crystal	space group	theory	magnetic moment per atom [μB/atom]
lithium thiophosphate	Pmn2$_{1}$, no. 31	r2SCAN+rVV10	0.00